Simulation summary

Q: What does PBEsol on HSE06 geometries give for a substitutional N impurity at the O site next to a substitutional Ti impurity at the In site in bixbyite indium(III) oxide (Ia-3, no. 206) (charge +3, spin 1/2, on the In site with 6 O at a mean 2.19 Å, about C1 symmetry, nucleus: In with 5 O at 2.12 to 2.17 Å and 1 N at 2.52 Å, 2.52 Å from the atom with the most spin) (remark: the isotropic part lacks core polarization)?
A: The indium-115 isotropic HFC constant is 2.12 MHz and the ¹¹⁵In anisotropic HF coupling A$_{aniso}$ (A∥ = A$_{iso}$ + 2A_aniso) is 7.51 MHz.